First-principles data

At the r2SCAN+rVV10//rev-vdW-DF2 level, the reaction Mo(N(CH3)2)4(g) → Mo(s) + 4 CH3NCH2(g) + 2 H2(g) (remark: this method missed its lab check, putting depositions too far uphill) shows a ΔEel for the reaction of 3.72 eV, a Gibbs free energy of reaction at 200 °C and 1 bar partial pressure of each gas of -0.46 eV, a Gibbs free energy of reaction at 300 °C and 1 bar partial pressure of each gas of -1.19 eV and a Gibbs free energy of reaction at 400 °C and 1 bar partial pressure of each gas of -1.92 eV.
According to HSE06 on r2SCAN geometries, an O atom (bonded to 3 Ga; 3.59 Å from the defect) at an O vacancy (charge 0; the missing O was bonded to 2 In and 1 Ga; nearest metals In at 2.2 Å, In at 2.3 Å, Ga at 2.9 Å, In at 3.0 Å and Zn at 3.4 Å) in amorphous In-Ga-Zn-O (In:Ga:Zn = 2:3:1) (remark: such values missed their lab check; a learned potential made the glass; it may ionize in a larger cell) has a nuclear quadrupole coupling constant C_Q of ¹⁷O of 5.68 MHz.
At the r2SCAN+rVV10 level, tricarbonyl(2,3-dimethylbutadiene)ruthenium adsorbed on a full inhibitor layer of butanethiol (bound by BuSH → C4H9S* + ½ H2; 5.7 per nm²), less one molecule per cell, on Ru(0001) (clean surface) (A = 1.57 nm² per cell) shows a net molecular charge in the adsorbed state (Bader partitioning) of -0.01 e.
According to rev-vdW-DF2, BOCH(CH2N(CH3)2)(CH3) adsorbed on Ni(111) has a Bader charge on the adsorbate (net) of 0.15 e, a change in work function due to adsorption of one adsorbate per 0.85 nm² of -1.44 eV and a maximum harmonic vibrational wavenumber of the adsorbate of 3028 cm^-1.
According to r2SCAN, IrO2 (P42/mnm) has a lattice parameter along the a axis of 4.505 Å and a length of lattice vector c of 3.177 Å. In experiments on IrO2 (P42/mnm), a = 4.49, c = 3.14 Å (rutile).
At the ωB97M-V//ωB97X-D3(BJ) level, the gas-phase dissociation Si(O)Me2⁻ → SiMe2 + O⁻ (remark: not checked against measurements) shows a dissociation energy D_0 of 5.30 eV.
At the PBEsol ΔSCF on r2SCAN geometries level, the Cu_i defect in m-HfO2 (charge +1, atom: O with 1 Cu at 1.91 Å and 3 Hf at 2.11 to 2.20 Å, 1.9 Å from the defect) (remark: such values missed their lab check) shows an O 1s BE shift referenced to the same crystallographic site in the pristine host of 0.84 eV and an O 1s binding energy minus its site-averaged value in the defect-free lattice of 0.60 eV.
At the optB86b-vdW level, the AbA BcB AbA BcB polytype of 4-layer WS2 (stacking written from the bottom layer up, anion sites capitalized) (remark: not checked against measurements) shows an a (constrained to the monolayer lattice constant aML) of 3.168 Å, an interlayer binding energy Eb per interface of 25.05 meV/Å², a dipole potential step (upper vacuum relative to lower vacuum) of -57.2 mV and an out-of-plane polarization P_2D (positive upward) of -0.506 pC/m.
At the r2SCAN level, clean Ta-terminated Ta2Si(110) surface (CuAl2-type structure) (as-cut d12 = 0.75 Å, second layer (Si), 1x1 surface unit cell) (remark: not checked against measurements; a lower electronic state was found but not used) shows a share of reflected electrons that change band of 0.11.
At the PBE0-D3(BJ)//ωB97X-D3(BJ) level, the gas-phase dissociative ionization e⁻ + GeCl4(py) → GeCl4⁺ + pyridine + 2 e⁻ (py: pyridine) (remark: not checked against measurements) shows a 0 K thermochemical limit for the reaction of 11.32 eV.
At the HSE06 level, oxygen vacancy near the a-Al2O3/a-SiO2 interface (5.2 Å into the amorphous Al2O3 from interface 1, total charge +1, reaction: H in the O vacancy → the vacancy + H on a nearby anion) (remark: one path at one site in one model; not checked against measurements) shows a forward reaction barrier of 3.18 eV.
According to rev-vdW-DF2, SiH4 adsorbed on Rh(111) precovered with 1.3 acac per nm² (1.57 nm² cell, acac: acetylacetonate) (remark: this method missed its lab check on clean surfaces; it may split as it lands) has an energy of adsorption (negative = exothermic) of -0.17 eV.